DFT results

MACE-MPA-0 (machine-learned potential) predicts that ε-FeSi-type nickel monosilicide has an energy relative to the Pnma structure of 53.20 meV/atom.
SevenNet-l3i5 (machine-learned potential) predicts that LiTaO3 (lithium tantalate) (Cmcm) has an energy relative to the Pnma structure of 40.00 meV/atom.
PBE+D3(BJ) gives CsPbBr3 (cesium lead tribromide) (Amm2) (remark: doubtful: it includes the strain energy of another functional's geometry) an energy relative to the Pnma structure of 17.00 meV/atom.
r2SCAN+rVV10 gives KTaO3 (KTO) (Cmcm) (remark: doubtful: it includes the strain energy of another functional's geometry) an energy relative to the Pnma structure of 17.25 meV/atom.
PBEsol+D3 gives post-perovskite sodium magnesium fluoride (input geometry: Cmc2_1, No. 36) an energy relative to the Pnma structure of 25.62 meV/atom.
SevenNet-l3i5 (machine-learned potential) predicts that SrSnO3 (Imma) has an energy relative to the Pnma structure of 5.55 meV/atom.
SevenNet-l3i5 (machine-learned potential) gives Mg2SiO4 (P-3m1) (started as P-3m1) an energy relative to the Pnma structure of 60.71 meV/atom.
DFT-PBEsol predicts that Ca2SiO4 (P-3m1) has an energy relative to the Pnma structure of 134.5 meV/atom.